Computed values

formula  system  method  remark  As 3d5/2 BE shift from As with 3 bonded H neighbors in AsH₃ vapor [eV]  initial-state component of the As 3d5/2 binding energy shift with respect to As coordinated by 3 H atoms in gaseous AsH₃ [eV]  final-state contribution to the As 3d5/2 core-level shift relative to As bonded to 3 H in gas-phase AsH₃ [eV]
bare, unpassivated (110) InP  As atom (bonded to 3 H, and to In of the surface) of intact adsorbed AsH3, 0.68 nm⁻² coverage  r²SCAN ΔSCF on r²SCAN+rVV10 geometries  not checked against measurements  -0.77  1.51  -2.28